DFT results

## zinc blende Al₀.₆₇Sc₀.₃₃N co-doped with 4.17% Ca and 4.17% Si on the cation sites, stress-free, one quasi-random Al28Sc16Si2Ca2N48 cell
r²SCAN+rVV10 results
Si effective coordination number: 4.0
mean bond length around Si: 1.787 Å
N effective coordination number: 3.7
mean bond length around N: 1.949 Å

## rutile-type TiO₂–SiO₂ superlattice with (100) interfaces, 5 and 1 cation planes in turn, stress-free, space group P2/m
r²SCAN+rVV10 results
remark: not checked against measurements
effective coordination number (ECoN) of Si: 5.9
maximum Si displacement from the ideal position: 0.00 Å
maximum O displacement from the ideal position: 0.19 Å

## wurtzite Al0.67Sc0.33N with Zn on 2.08% of the cation sites and Si on 2.08% of the cation sites, stress-free, one quasi-random Al30Sc16SiZnN48 cell
r²SCAN+rVV10 results
Si effective coordination number: 4.0
mean bond length around Si: 1.791 Å
N effective coordination number: 3.8
mean bond length around N: 1.942 Å

## HfO₂, antipolar o-phase (Pbca), Si on 6.25% of cation sites, 1.56% of O sites vacant and uncompensated, stress-free, one quasi-random Hf30Si2O63 cell
r²SCAN+rVV10 results
Si effective coordination number: 3.7
mean bond length around Si: 1.770 Å
Hf effective coordination number: 6.7
mean bond length around Hf: 2.128 Å
O effective coordination number: 3.2
mean bond length around O: 2.095 Å

## vacancy-compensated antipolar Pbca-Hf₀.₅Zr₀.₅O₂ (12.5 cation% Gd, 6.25 cation% Si, 3.12% of O sites vacant), stress-free, one quasi-random Hf13Zr13Gd4Si2O62 cell
r²SCAN+rVV10 results
Si effective coordination number: 4.3
mean bond length around Si: 1.706 Å
O effective coordination number: 3.0
mean bond length around O: 2.087 Å

## TiO₂ (rutile phase, 8-f.u. supercell, 1 Ti replaced with Si), (110) film clamped to the lattice of IrO2, space group Cm
r²SCAN+rVV10 results
remark: not checked against measurements; for one orientation of the dopants
effective coordination number (ECoN) of Si: 4.8
maximum Si displacement from the ideal position: 0.36 Å
maximum O displacement from the ideal position: 0.31 Å

## tetragonal (P42/nmc) ZrO2 with Si on 12.5% of the cation sites, with the dopants filling adjacent cation planes in turn, normal to the polar phase's c axis, stress-free, Zr28Si4O64 cell
r²SCAN+rVV10 results
Si effective coordination number: 4.0
mean bond length around Si: 1.664 Å
Zr effective coordination number: 6.5
mean bond length around Zr: 2.140 Å
O effective coordination number: 2.7
mean bond length around O: 2.015 Å

## TiO₂ (rutile phase, 8-f.u. supercell, 1 Ti replaced with Si), (110) film at -2% biaxial strain, space group C2/m
r²SCAN+rVV10 results
remark: not checked against measurements; for one orientation of the dopants
effective coordination number (ECoN) of Si: 6
maximum Si displacement from the ideal position: 0.00 Å
maximum O displacement from the ideal position: 0.16 Å

## a (100) superlattice of rutile TiO2 and SiO2, 2 and 1 cation planes in turn, stress-free, space group Pnnm
r²SCAN+rVV10 results
remark: not checked against measurements
effective coordination number (ECoN) of Si: 5.9
maximum Si displacement from the ideal position: 0.00 Å
maximum O displacement from the ideal position: 0.17 Å

## monoclinic (P21/c) ZrO2 with Si on 6.25% of the cation sites, with the dopants filling adjacent cation planes in turn, normal to the polar phase's c axis, stress-free, Zr30Si2O64 cell
r²SCAN+rVV10 results
remark: the monoclinic phase is strongly distorted
Si effective coordination number: 4.0
mean bond length around Si: 1.665 Å
Zr effective coordination number: 6.4
mean bond length around Zr: 2.130 Å
O effective coordination number: 3.1
mean bond length around O: 2.078 Å

## silicon and cerium co-doped ZrO₂, monoclinic P21/c polymorph, 6.25% and 6.25% of cation sites respectively, stress-free, one quasi-random Zr28Si2Ce2O64 cell
r²SCAN+rVV10 results
remark: the monoclinic phase is strongly distorted
Si effective coordination number: 4.4
mean bond length around Si: 1.712 Å
Zr effective coordination number: 6.4
mean bond length around Zr: 2.130 Å
Ce effective coordination number: 6.5
mean bond length around Ce: 2.255 Å

## silicon-doped tetragonal-phase HfO₂ (P42/nmc), doping level 18.8% of cation sites, stress-free, one quasi-random Hf26Si6O64 cell
r²SCAN+rVV10 results
remark: the tetragonal cell is distorted, and is tetragonal only on average
Si effective coordination number: 4.2
mean bond length around Si: 1.684 Å
Hf effective coordination number: 6.3
mean bond length around Hf: 2.115 Å
O effective coordination number: 2.5
mean bond length around O: 1.958 Å

## a (100) superlattice of rutile TiO2 and SiO2, 3 and 3 cation planes in turn, stress-free, space group P2/m
r²SCAN+rVV10 results
remark: not checked against measurements
effective coordination number (ECoN) of Si: 6
maximum Si displacement from the ideal position: 0.21 Å
maximum O displacement from the ideal position: 0.28 Å

## ZrO₂, antipolar o-phase (Pbca), Si on 6.25% of cation sites, 1.56% of O sites vacant and uncompensated, stress-free, one quasi-random Zr30Si2O63 cell
r²SCAN+rVV10 results
Si effective coordination number: 3.7
mean bond length around Si: 1.765 Å
Zr effective coordination number: 6.7
mean bond length around Zr: 2.144 Å
O effective coordination number: 3.2
mean bond length around O: 2.106 Å

## monoclinic (P21/c) HfO2 with Si on 6.25% of the cation sites, clamped to the polar phase's (001) plane at +2% biaxial strain, in its own lowest orientation, one quasi-random Hf30Si2O64 cell
r²SCAN+rVV10 results
Si effective coordination number: 4.4
mean bond length around Si: 1.723 Å
Hf effective coordination number: 6.5
mean bond length around Hf: 2.116 Å
O effective coordination number: 3.1
mean bond length around O: 2.073 Å

## (La,Si):Hf₀.₅Zr₀.₅O₂, tetragonal P42/nmc, 12.5% La plus 6.25% Si cation-site substitution with compensating vacancies on 3.12% of O sites, stress-free, one quasi-random Hf13Zr13La4Si2O62 cell
r²SCAN+rVV10 results
remark: the tetragonal cell is distorted, and is tetragonal only on average
Si effective coordination number: 4.0
mean bond length around Si: 1.643 Å
O effective coordination number: 3.1
mean bond length around O: 2.102 Å

## tetragonal (P42/nmc) HfO₂ co-doped with 3.12 at.% Si and 3.12 at.% Sn (cation basis), stress-free, one quasi-random Hf30SiSnO64 cell
r²SCAN+rVV10 results
remark: the tetragonal cell is distorted, and is tetragonal only on average
Si effective coordination number: 4.0
mean bond length around Si: 1.664 Å
Hf effective coordination number: 6.6
mean bond length around Hf: 2.129 Å
Sn effective coordination number: 5.8
mean bond length around Sn: 2.070 Å

## a (110) superlattice of rutile TiO2 and SiO2, 1 and 3 cation planes in turn, stress-free, space group Pmm2
r²SCAN+rVV10 results
remark: not checked against measurements
effective coordination number (ECoN) of Si: 5.9
maximum Si displacement from the ideal position: 0.11 Å
maximum O displacement from the ideal position: 0.17 Å

## charge-compensated Al/Si co-doped polar orthorhombic Hf₀.₅Zr₀.₅O₂ (Pca2_1) with Al on 12.5% and Si on 6.25% of cation sites and vacancies on 3.12% of O sites, stress-free, one quasi-random Hf13Zr13Al4Si2O62 cell
r²SCAN+rVV10 results
remark: the polar phase is strongly distorted
Si effective coordination number: 4.4
mean bond length around Si: 1.699 Å
O effective coordination number: 2.9
mean bond length around O: 2.032 Å

## tetragonal (P42/nmc) HfO2 with Si on 3.12% of the cation sites and uncompensated vacancies on 1.56% of the O sites, stress-free, one quasi-random Hf31SiO63 cell
r²SCAN+rVV10 results
Si effective coordination number: 4.0
mean bond length around Si: 1.671 Å
Hf effective coordination number: 6.4
mean bond length around Hf: 2.129 Å
O effective coordination number: 3.1
mean bond length around O: 2.099 Å

## TiO₂ (rutile phase, 8-f.u. supercell, 4 Ti replaced with Si), one quasi-random cell, stress-free, space group Cm
r²SCAN+rVV10 results
remark: not checked against measurements
effective coordination number (ECoN) of Si: 5.8
maximum Si displacement from the ideal position: 0.13 Å
maximum O displacement from the ideal position: 0.20 Å

## t-HfO₂ (space group P42/nmc) with 3.12% Si on cation sites and 3.12% uncompensated V_O per O site, stress-free, one quasi-random Hf31SiO62 cell
r²SCAN+rVV10 results
Si effective coordination number: 4.0
mean bond length around Si: 1.670 Å
Hf effective coordination number: 6.4
mean bond length around Hf: 2.133 Å
O effective coordination number: 3.2
mean bond length around O: 2.101 Å

## polar o-HfO₂ with 9.38% of the cations replaced by Si, stress-free, one quasi-random Hf29Si3O64 cell
r²SCAN+rVV10 results
remark: the polar phase is strongly distorted
Si effective coordination number: 5.4
mean bond length around Si: 1.794 Å
Hf effective coordination number: 6.2
mean bond length around Hf: 2.108 Å
O effective coordination number: 2.9
mean bond length around O: 2.055 Å

## vacancy-compensated antipolar Pbca-Hf₀.₅Zr₀.₅O₂ (6.25 cation% Al, 3.12 cation% Si, 1.56% of O sites vacant), stress-free, one quasi-random Zr15Hf14Al2SiO63 cell
r²SCAN+rVV10 results
Si effective coordination number: 4.0
mean bond length around Si: 1.661 Å
O effective coordination number: 3.2
mean bond length around O: 2.090 Å

## P21/c Hf₀.₅Zr₀.₅O₂ co-doped with 6.25% La and 3.12% Si on the cation sublattice, charge-compensated by vacancies on 1.56% of O sites, stress-free, one quasi-random Zr15Hf14La2SiO63 cell
r²SCAN+rVV10 results
Si effective coordination number: 4.0
mean bond length around Si: 1.673 Å
O effective coordination number: 3.1
mean bond length around O: 2.105 Å

## antipolar orthorhombic (Pbca) Hf0.5Zr0.5O2 with Si on 6.25% of the cation sites, clamped to the polar phase's (001) plane at +3% biaxial strain, in its own lowest orientation, one quasi-random Hf15Zr15Si2O64 cell
r²SCAN+rVV10 results
Si effective coordination number: 3.9
mean bond length around Si: 1.676 Å
Hf effective coordination number: 6.6
mean bond length around Hf: 2.151 Å
Zr effective coordination number: 6.6
mean bond length around Zr: 2.161 Å

## antipolar orthorhombic (Pbca) HfO2 with Si on 12.5% of the cation sites, with the dopants filling adjacent cation planes in turn, normal to the polar phase's a axis, stress-free, Hf28Si4O64 cell
r²SCAN+rVV10 results
Si effective coordination number: 4.5
mean bond length around Si: 1.736 Å
Hf effective coordination number: 6.7
mean bond length around Hf: 2.128 Å
O effective coordination number: 3.0
mean bond length around O: 2.040 Å

## silicon-doped tetragonal-phase HfO₂ (P42/nmc), doping level 6.25% of cation sites, stress-free, one quasi-random Hf30Si2O64 cell
r²SCAN+rVV10 results
remark: the tetragonal cell is distorted, and is tetragonal only on average
Si effective coordination number: 4.0
mean bond length around Si: 1.672 Å
Hf effective coordination number: 6.5
mean bond length around Hf: 2.123 Å
O effective coordination number: 3.0
mean bond length around O: 2.065 Å

## anatase TiO2 with 1 Si for Ti in 16 formula units, stress-free, space group P-4m2
r²SCAN+rVV10 results
remark: not checked against measurements
effective coordination number (ECoN) of Si: 6
maximum Si displacement from the ideal position: 0.00 Å
maximum O displacement from the ideal position: 0.20 Å

## Hf₀.₅Zr₀.₅O₂, antipolar o-phase (Pbca), Si on 3.12% of cation sites, 1.56% of O sites vacant and uncompensated, stress-free, one quasi-random Zr16Hf15SiO63 cell
r²SCAN+rVV10 results
Si effective coordination number: 4.7
mean bond length around Si: 1.769 Å
Hf effective coordination number: 6.7
mean bond length around Hf: 2.134 Å
Zr effective coordination number: 6.7
mean bond length around Zr: 2.145 Å